Pb₂CrWTe₆, 2D sheet by GGA-PBEsol (remark: doubtful) => electronic density of states near the Fermi level (within about 0.2 eV) 0.458 states/eV per atom, spin polarisation of the electronic states near the Fermi level 25.72 %
B1 silicon carbide, +1.2% [111] uniaxial strain by GGA-PBE => electronic density of states near the Fermi level (within about 0.2 eV) 0.159 states/eV per atom, average Fermi velocity 5.082 10⁵ m/s, strain energy 2.480 meV per atom, stress along the uniaxial loading direction (positive for tension) 7.775 GPa